{"compound": "ZrO₂(-111) (monoclinic, hydroxylated, bridging OH at 4.5 nm⁻²)", "system": "surface Zr atom (bonded to 8 O; 1.9 Å below the adsorbate-free surface's top heavy atom) beside intact adsorbed BF3, surface coverage 0.75 nm⁻²", "method": "PBEsol ΔSCF on r2SCAN+rVV10 geometries", "remark": "its lab check passed, but had no case like this; a bond of the surface opens; less sure for a transition metal in a compound", "Zr 3d5/2 core-level shift with respect to the substrate line [eV]": 0.24}